Calculations on Ir_Ti in tetragonal PbTiO₃ with HSE06 yield a nearest-neighbour Ir–O distance, charge state +2 of 1.79 angstrom, an off-center displacement of Ir (charge state +2) of 0.37 angstrom, a nearest-neighbour Ir–O distance, charge state +1 of 1.78 angstrom, an off-center displacement of Ir (charge state +1) of 0.36 angstrom, a nearest-neighbour Ir–O distance, charge state 0 of 1.88 angstrom and an off-center displacement of Ir (charge state 0) of 0.35 angstrom.
With DD-RSH-CAM, we obtain for Ir_Ba in rhombohedral BaTiO₃ a nearest-neighbour Ir–O distance, charge state -1 of 2.04 angstrom and an off-center displacement of Ir (charge state -1) of 1.67 angstrom.
With HSE06, we obtain for Ir_In in ZnInGaO₄ [R3m, No. 160] a nearest-neighbour Ir–O distance, charge state +3 of 1.93 angstrom and an off-center displacement of Ir (charge state +3) of 0.06 angstrom.